Calculated properties

We ran r2SCAN on the (40-1) surface of V8GaC4 in C2/m and found that its surface formation energy is 2.6 J/m2. When LaCuTc2O6 in P42/nmc, tetragonal is calculated with r²SCAN+U, the ΔH_f is -2.1 eV per atom. We ran r2SCAN on ReMnGe2 in P21/c and found that its density is 10.39 g/cm³, its energy above the convex hull of competing phases is 100 meV per atom, its cohesive energy of the solid is 4.61 eV per atom and its total DOS at the Fermi energy is 0.42 per eV per atom. When Ag3RhHfO5 in P31m, trigonal is calculated with r2SCAN, the total magnetic moment per atom is 0.0 μB per atom. We ran r2SCAN on W3SiN6 in Cm, monoclinic and found that its total magnetic moment per atom is 0.0 μB per atom. When BaMgS2 in Fdd2 is calculated with r²SCANh, the calculated E_g^dir is 4.13 eV and the density is 3.44 g/cm³. We ran r²SCAN+DMFT at 600 K with a fixed double counting, paramagnetic on WRu3 in P63/mmc, hexagonal and found that its E_g (DMFT, paramagnetic) is 0.0 eV, its DMFT mass enhancement is 1.10, its electronic specific heat coefficient γ per formula unit from dynamical mean-field theory is 10.2 mJ/(mol K²), its max. local √⟨m_z²⟩ (DMFT) is 1.52 μ_B and its max. long-lived local moment m_z (DMFT, PM phase) is 0.09 μ_B. We ran r²SCAN+U+rVV10 on BiV3O6 in C2/m, monoclinic and found that its calculated band gap E_g is 1.1 eV. When SrLaFeTiSiN3 in P4/nmm is calculated with r2SCAN, the density is 5.53 g/cm³, the cohesive energy of the solid is 5.57 eV per atom and the total DOS at the Fermi energy is 0.164 per eV per atom. When Cu2MnTiO6 in P-1 is calculated with r²SCAN+U, the total magnetic moment per atom is 0.0 μB per atom. When Li2Fe3Si3 in P4/nmm, tetragonal (double counting: fixed, bands: r2scan, kelvin: 600) is calculated with r²SCAN+DMFT at 600 K with a fixed double counting, paramagnetic, the E_g (DMFT, paramagnetic) is 0.0 eV, the max. long-lived local moment m_z (DMFT, PM phase) is 1.01 μ_B and the max. local √⟨m_z²⟩ (DMFT) is 1.92 μ_B. We ran r2SCAN on Zn3Sb2As4 in P21, monoclinic and found that its ΔH_f is -0.2 eV per atom. When V2MoSe6 in P63/mmc, hexagonal is calculated with r²SCAN+rVV10, the ΔH_f is -0.8 eV per atom. When Mg5CrAs4 in I212121, orthorhombic is calculated with r²SCAN+rVV10, the total magnetic moment per atom is 0.4 μB per atom. When ZnGeSiO5 in Pnnm, orthorhombic is calculated with r2SCAN, the average volume per atom is 12 Å³ per atom. When Sr2YPSe6 in Cmc21, orthorhombic is calculated with r2SCAN, the density is 4.27 g/cm³, the energy above the convex hull of competing phases is 104 meV per atom and the cohesive energy of the solid is 4.13 eV per atom. We ran r²SCAN+U on BaSrTiF6 in P4/nmm and found that its average volume per atom is 16 Å³ per atom. When Fe2Rh in P-3m1, trigonal is calculated with r2SCAN, the modulus of rigidity (G) is 75 GPa and the modulus of elasticity is 199 GPa. We ran r²SCAN+rVV10 on SnAsTe in P-3m1, trigonal and found that its modulus of rigidity (G) is 20 GPa and its modulus of elasticity is 50 GPa. When Mg2CrAu in C2/m, monoclinic is calculated with r2SCAN, the total magnetic moment per atom is 0.0 μB per atom. When Li6Mn2O5F3 in Cc, monoclinic is calculated with HSE06, the calculated band gap E_g is 2.8 eV. When AlGeSe in R-3m, rhombohedral is calculated with r²SCAN+rVV10 (remark: the crystal is unstable), the energy to release solid Se is 1.72 eV per Se atom. When MoPdAg2 in P21/m, monoclinic is calculated with r2SCAN, the ΔH_f is 0.0 eV per atom. We ran r²SCAN+rVV10 on LaRuF7 in P212121 and found that its calculated band gap E_g is 0.7 eV. We ran r²SCAN+rVV10 on orthorhombic digallium triselenide in Imm2, orthorhombic and found that its ΔH_f is -0.7 eV per atom. Experiment gives Ga2Se3 (cubic, F-43m) a formation enthalpy of -408.8 kJ/mol (298 K). When Y2ZrGeTe6 in R-3m, rhombohedral is calculated with r²SCAN+rVV10, the density is 5.75 g/cm³, the energy above the convex hull of competing phases is 99 meV per atom and the cohesive energy of the solid is 4.46 eV per atom. When a (130)-oriented surface of barium monoferrite (BaFe2S4) in I4/m, tetragonal is calculated with r2SCAN (remark: may be polar), the surface formation energy is 0.4 J/m2. We ran r2SCAN on Hf3O4H4 in Pmmn, orthorhombic and found that its average volume per atom is 9 Å³ per atom. We ran r²SCAN+DMFT at 600 K with a fixed double counting, paramagnetic on LuCo2Zn4 in I4/mmm, tetragonal (double counting: fixed, bands: r2scan, kelvin: 600) and found that its E_g (DMFT, paramagnetic) is 0.0 eV, its max. long-lived local moment m_z (DMFT, PM phase) is 0.59 μ_B and its max. local √⟨m_z²⟩ (DMFT) is 1.45 μ_B. When the TaRu3 (221) surface in Pm-3m, cubic is calculated with r2SCAN, the E_vac − E_F is 4.4 eV. We ran r2SCAN on Cu3InO6 in R-3m (remark: the magnetic order is undecided) and found that its total magnetic moment per atom is 0.1 μB per atom. We ran r2SCAN on FePt2Cu in P4/mmm, tetragonal and found that its site magnetic moment (max.) is 3.35 μ_B, its saturation magnetisation μ_0M_s is 0.81 T, its abs(P(E_F)) is 41 % and its E(lowest non-FM order) − E(FM) is 18 meV per magnetic atom.